compound & space group & case & method & remark & result & lab value \\
\hline
(001) Pd$_4$Ti surface & I4/m & film thickness 3.8 Å & mBEEF & - & vacuum work function 4.58 eV & - \\
low-pressure magnesium boron nitride & - & Cr$_{\mathrm{B}}$, 1/8 substitution & PET-OMat-S (machine-learned potential) & - & substitution energy E$_{sub}$ 4.28 eV & - \\
NbYN$_2$ & Pnma & - & vdW-DF3-opt2 & doubtful: it includes the strain energy of another functional's geometry & heat of formation -1.66 eV per atom & - \\
(100) BaDy2NiO5 surface & Immm & 7.5 Å thick & PBEsol & - & average distance from each atom to its closest neighbor 2.170 Å; separation of the film's two opposite outermost atomic planes 6.221 Å; minimum atomic pair distance r$_{min}$ 1.934 Å & - \\
(010) NbZr$_2$Hf$_2$N$_5$ surface & Imm2 & film thickness 9.0 Å & r²SCAN & - & vacuum work function 2.23 eV & - \\
Fe3CoPdNi & Pm & - & PBEsol & - & total magnetic moment per atom 1.72 μB/atom & - \\
B19 WIr & Pmma & (110) surface, 10.5 Å film & vdW-DF-C09 & - & density of states N(E) averaged over approximately E$_F$ ± 0.2 eV 0.815 states/eV per atom & - \\
Ge2N2O & Cm & Ti substituting for Ge, 1 in 12 & HISS & - & calculated largest energy gap near the Fermi level 5.695 eV; calculated ε(lowest unoccupied) − ε(highest occupied) 5.695 eV & - \\
Bi2Ge3O9 & P63/m & Ti substituting for Ge, 1 in 6 & r²SCAN+rVV10 & - & substitution energy E$_{sub}$ -4.08 eV & - \\
Al$_2$NbSr$_3$O$_9$ & P-3m1 & Nb$_{\mathrm{Al}}$ (q = 0), 45-site supercell, all Δμ = 0 relative to the elemental phases & HSE06 & doubtful: it includes the strain energy of another functional's geometry & formation energy E$_f$ -5.30 eV & - \\
Co2NiGa3 & P4/mmm & - & PBEsol & - & heat of formation -0.35 eV per atom & - \\
Pt$_2$MoSi$_3$ & Pmc2$_1$ & Ni$_{\mathrm{Pt}}$ (10-fold site), 1/8 substitution & r²SCAN+rVV10 & - & substitution energy E$_{sub}$ 0.58 eV & - \\
Nb2TiMoC4 & I-4m2 & Fe substituting for Mo, 1 in 4 & r²SCAN & - & lattice parameter a 4.412 Å; unit-cell parameter c 8.811 Å; average of the 6 shortest interatomic distances from the doping site 2.208 Å; relative change in mean atomic volume -0.145 % & - \\
ZrW2 & P63/mmc & - & rMS-RPBEl & - & calculated band gap 0.00 eV & ZrW2 (Fd-3m): band gap 0 eV (a metal, no gap) \\
SnPt$_5$Sb & P4/mmm & Pb$_{\mathrm{Sb}}$, 1/4 substitution & HSE06 & - & density of states N(E) averaged over approximately E$_F$ ± 0.4 eV 0.272 states/eV per atom & - \\
Al$_3$Ru$_4$B$_2$ & P4/mmm & V$_{\mathrm{B}}$ (q = 0), 36-site supercell, all Δμ = 0 relative to the elemental phases & SevenNet-l3i5 (machine-learned potential) & - & formation energy E$_f$ 1.61 eV & - \\
HfTa3C4 & Cmmm & neutral O interstitial, 32-atom cell, from the pure elements & r²SCAN+D3(BJ)-ATM & - & formation energy E$_f$ 1.72 eV & - \\
(001) SnRbCl$_2$I surface & P2$_1$/m & film thickness 8.2 Å & r²SCAN & - & separation of the film's two opposite outermost atomic planes 6.255 Å; minimum atomic pair distance r$_{min}$ 2.494 Å & - \\
Sc6CN2 & C2/m & (100) surface, 13.7 Å film & HSEsol & - & vacuum work function 2.55 eV & - \\
Tl$_6$SI$_4$ & P4/mnc & Te$_{\mathrm{I}}$, 1/16 substitution & PBEsol & doubtful & net magnetic moment of the simulation cell (spin only) 0.498 μB; largest atomic spin magnetic moment 0.181 μB & - \\
(110) CoIr$_2$Ru surface & P4/mmm & film thickness 5.7 Å & r²SCAN & doubtful & vacuum work function 5.10 eV & - \\
Ga$_7$InP$_2$As$_6$ & Cm & Sb$_{\mathrm{As}}$ (site 3 of 6), 1/12 substitution & PBEsol & - & substitution energy E$_{sub}$ 0.54 eV & - \\
Al$_2$PAs & P-6m2 & - & r²SCAN & - & density of states N(E) averaged over approximately E$_F$ ± 0.4 eV 0.194 states/eV per atom & - \\
MgBeSi2As2P2 & C2 & - & PBEsol & - & heat of formation -0.27 eV per atom & - \\
(100) Tc$_2$P$_3$ surface & C2/m & film thickness 10.2 Å & r²SCAN & - & average distance from each atom to its closest neighbor 2.351 Å; separation of the film's two opposite outermost atomic planes 8.720 Å; minimum atomic pair distance r$_{min}$ 2.217 Å & - \\
Al$_5$Cu & P4/mmm & - & vdW-DF3-opt2 & - & density of states N(E) averaged over approximately E$_F$ ± 0.2 eV 0.369 states/eV per atom & - \\
HfGe & Fm-3m & Al$_{\mathrm{Ge}}$, 1/16 substitution & r²SCAN & - & substitution energy E$_{sub}$ 1.77 eV & - \\
Co$_4$V$_4$Si$_3$Ge & P-43m & - & PBEsol & - & mass per unit volume 6.350 g/cm3; average distance from each atom to its closest neighbor 2.322 Å; lattice parameter a 5.383 Å; average distance d$_{avg}$ from Si to the 4 nearest atoms 2.322 Å; average distance d$_{avg}$ from Ge to the 4 nearest atoms 2.357 Å & - \\
Al$_5$GaAs$_2$Sb$_4$ & P3m1 & Mg$_{\mathrm{Ga}}$, 1/4 substitution & PBEsol & doubtful: the moment doesn't fit the electron count, so bands are partly filled on this k-mesh & net magnetic moment of the simulation cell (spin only) 0.555 μB; largest atomic spin magnetic moment 0.055 μB & - \\
Au$_4$AgMgCa & I-4m2 & - & BEEF-vdW & - & heat of formation -0.51 eV per atom & - \\
NiCdF$_4$ & - & (010)-oriented film, film thickness ca. 10 Å, Miller indices {110} referred to the underlying tetragonal lattice & PBEsol & - & total magnetic moment per atom 0.33 μB/atom & - \\
RhY$_4$ & I-42d & Co$_{\mathrm{Rh}}$, 1/6 substitution & PBEsol & doubtful & net magnetic moment of the simulation cell (spin only) 2.353 μB & - \\